| Formula | Space group | Method | Result |
|---|---|---|---|
| HfBiSrKO6 | F-43m | hybrid DFT (HSE06) | calculated E_g 3.42 eV |
| (11-1)-oriented Ga3PdMg2 surface | Cm | DFT (r2SCAN) | surface formation energy 1.02 J/m2 |